Calculated properties

Task: estimate the PBEsol on HSE06 geometries result for the (Mg$_{\mathrm{Al}}$ + v$_{\mathrm{N}}$) complex in AlN (charge -1, spin 1/2, about Cs symmetry, nucleus: Al with 4 N at 1.88 to 1.89 Å, 3.04 Å from the atom with the most spin) (remark: the isotropic part lacks core polarization).
Answer: isotropic ²⁷Al hyperfine coupling a 18.7 MHz and axial ²⁷Al hyperfine coupling b (A∥ = a + 2b) 1.42 MHz